Simulation summary

r2SCAN predicts that tetragonal magnesium rhodium arsenide (MgRhAs) (P4/nmm, #129) has a mean Bader basin volume (Mg) of 6.1 Å³, a mean Bader basin volume (Rh) of 18.5 Å³ and a mean Bader basin volume (As) of 26.0 Å³.
r2SCAN gives FePd2 (Immm) a mean Bader basin volume (Fe) of 10.7 Å³ and a mean Bader basin volume (Pd) of 16.0 Å³.
r2SCAN gives tetragonal ytterbium palladium phosphide (YbPdP) (I4_1md, #109) a mean Bader basin volume (Yb) of 15.5 Å³, a mean Bader basin volume (Pd) of 20.7 Å³ and a mean Bader basin volume (P) of 21.0 Å³.
r2SCAN+rVV10 predicts that tetragonal potassium thallium vanadium selenide (K2TlVSe4) (I-42m, #121) has a mean Bader basin volume (K) of 21.6 Å³, a mean Bader basin volume (Tl) of 31.1 Å³, a mean Bader basin volume (V) of 10.9 Å³ and a mean Bader basin volume (Se) of 37.7 Å³.
r2SCAN+rVV10 predicts that monoclinic Ca6Sb3As (P2_1/c, #14) has a mean Bader basin volume (Ca) of 16.8 Å³, a mean Bader basin volume (Sb) of 61.6 Å³ and a mean Bader basin volume (As) of 47.8 Å³.
r2SCAN+rVV10 predicts that monoclinic palladium indium telluride (PdInTe4) (C2/m, #12) has a mean Bader basin volume (Pd) of 18.7 Å³, a mean Bader basin volume (In) of 20.1 Å³ and a mean Bader basin volume (Te) of 31.3 Å³.
r2SCAN gives monoclinic FrAgGeO3 (C2/m, #12) a mean Bader basin volume (Fr) of 43.6 Å³, a mean Bader basin volume (Ag) of 27.0 Å³, a mean Bader basin volume (Ge) of 8.6 Å³ and a mean Bader basin volume (O) of 18.0 Å³.
r2SCAN gives trigonal cesium sodium rhenium oxide (CsNaRe2O8) (P-3m1, #164) a mean Bader basin volume (Cs) of 35.6 Å³, a mean Bader basin volume (Na) of 8.3 Å³, a mean Bader basin volume (Re) of 12.4 Å³ and a mean Bader basin volume (O) of 20.0 Å³.
r2SCAN gives cubic intermetallic Dy4CoCd (F-43m, #216) a mean Bader basin volume (Dy) of 22.6 Å³, a mean Bader basin volume (Co) of 26.4 Å³ and a mean Bader basin volume (Cd) of 30.7 Å³.
r2SCAN predicts that Sc2As (P-62m) has a mean Bader basin volume (Sc) of 14.1 Å³ and a mean Bader basin volume (As) of 31.6 Å³.
r2SCAN+U+rVV10 gives BaCa2MnCl8 (P2/m) a mean Bader basin volume (Ba) of 26.9 Å³, a mean Bader basin volume (Ca) of 13.5 Å³, a mean Bader basin volume (Mn) of 11.6 Å³ and a mean Bader basin volume (Cl) of 33.4 Å³.
r2SCAN+rVV10 gives monoclinic C16H19NO4 (P2_1, #4) a mean Bader basin volume (C) of 8.8 Å³, a mean Bader basin volume (H) of 6.4 Å³, a mean Bader basin volume (O) of 15.2 Å³ and a mean Bader basin volume (N) of 15.6 Å³.